First-principles data

* near-interfacial C_i defect in an a-HfO2/a-InGaZn4O7 stack, 0.4 Å deep in a-HfO2 from interface 2, 3 O bonded in charge state +4, 2 O + 1 Zn bonded in charge state +2: DFT-HSE06 (remark: one site in one model; shallow levels aren't counted; its depth differs with its charge) q for E_VBM ≤ EF ≤ E_CBM in a-InGaZn4O7 4 e
* aluminum on the zinc site near the interface of a-Al2O3 on a-InGaZn4O7, at a depth of 3.8 Å in amorphous InGaZn4O7 from interface 2, 5-fold coordinated by O: DFT-HSE06 (remark: one site in one model; shallow levels aren't counted) q for E_VBM ≤ EF ≤ E_CBM in a-InGaZn4O7 1 e